Q: What does HSE06-D3(BJ)//r²SCAN+rVV10 with a ωB97M-V cluster correction give for the etch step (*Si)GeBr3 + Br(g) → *Si• + GeBr4(g) (Br• breaking the last Ge-Si back bond, from the Ge side) on Si(111) with a full layer of H, one on each top Si atom (1.15 nm² cell) (remark: r2SCAN+rVV10 missed its lab check on barriers; a barrierless path may exist; semilocal DFT tends to lower or remove radicals' barriers; the saddle covers only a later part of the step)?
A: The activation energy Ea, referenced to the adsorbed state is 0.55 eV and the effective barrier including desorption, defined as the largest rise from any state to a later state is 0.55 eV.

Q: What does optB88-vdW//rev-vdW-DF2 give for an adlayer of SiCl on Co(0001) (0.85 nm² cell) (remark: not checked against measurements; lies above a mixture of thinner and denser layers in rev-vdW-DF2)?
A: The average formation energy ΔE_form per adsorbed species at 3.5 adsorbates/nm², with gaseous SiH4, HCl and H2 as references is -1.99 eV.